According to r2SCAN meta-GGA, SrSnO3 (space group Imma) (+2.25% shear strain between [001] and [100]) has a lowest optical-branch frequency at the BZ center (negative for an imaginary mode) of 65.04 cm^-1, an orientationally averaged electronic relative permittivity ε$_r$,∞ of 3.969 and an orientationally averaged refractive index in the long-wavelength limit of 1.992. According to DFT (PBEsol), BAl$_3$P$_3$Sb (space group Pmm2) has a lowest optical-branch frequency at the BZ center (negative for an imaginary mode) of 54.40 cm^-1. At the MACE-MPA-0 (machine-learned potential) level, MgHg$_5$S$_2$Te$_4$ (space group P3m1) shows a lowest optical-branch frequency at the BZ center (negative for an imaginary mode) of 15.02 cm^-1. At the SevenNet-0 (machine-learned potential) level, HfCo$_3$Al$_2$ (space group P4/mmm) shows a lowest optical-branch frequency at the BZ center (negative for an imaginary mode) of 93.17 cm^-1. According to DFT (PBEsol), MgCu$_2$SnSe$_4$ (space group I$\bar{4}$) ([110], [001] shear strain component = +4.5%) has a lowest optical-branch frequency at the BZ center (negative for an imaginary mode) of 55.72 cm^-1. According to PET-MAD-S 1.6 (machine-learned potential), Ti$_2$Ga (space group Cmcm) has a lowest optical-branch frequency at the BZ center (negative for an imaginary mode) of 101.8 cm^-1. According to r2SCAN meta-GGA, MgFeF$_6$ (space group R$\bar{3}$) (under biaxial strain of +0.8% in the (0001) plane) has a lowest optical-branch frequency at the BZ center (negative for an imaginary mode) of -689.1 cm^-1. According to DFT (PBEsol), Lu$_2$Ni$_2$Te (space group P$\bar{6}$m2) has a lowest optical-branch frequency at the BZ center (negative for an imaginary mode) of 67.51 cm^-1.